DFT results

[transition-state theory on HSE06-D3(BJ)//r2SCAN+rVV10] H-terminated Si(111) with one H per top-layer Si atom, etch step (*Si)3SiF + HF(g) + H2O(g) → (*Si)2SiF2 + *SiH + H2O(g) (HF breaking the Si-Si back bond, with H2O as the proton's relay), 1.15 nm² cell (remark: r2SCAN+rVV10 missed its lab check on barriers; a lower path may exist; other bonds change too): log10 of the rate constant (s⁻¹) from the adsorbed state at 25 °C = -23.0, log10 of the rate constant (s⁻¹) from the adsorbed state at 250 °C = -8.4, log10 of the rate constant (s⁻¹) from the adsorbed state at 600 °C = -0.6
[transition-state theory on ωB97M-V//r2SCAN+rVV10] amorphous SiO2 with 4.1×10¹⁴ OH/cm², reaction O-H* + O-SiH2I* → (O)2SiH2* + HI (later ligand exchange; following O-H* + SiH2I2 → O-SiH2I* + HI; the grafted Si is bonded to one O of the surface), 1.45 nm² cell (remark: r2SCAN+rVV10 missed its lab check on barriers; one patch of a glass that a learned potential made): log10(k/s⁻¹) at 100 °C = 0.2, log10(k/s⁻¹) at 200 °C = 2.5, log10(k/s⁻¹) at 300 °C = 3.9, log10(k/s⁻¹) at 400 °C = 4.9